Within r²SCAN, rhombohedral TaLi$_{7}$O$_{6}$ in No. 146 is found to have a bulk modulus of 103 GPa.
Hg5Te4S in R3m was studied in HSE06+D3, where its formation energy equals -0.2 eV/atom.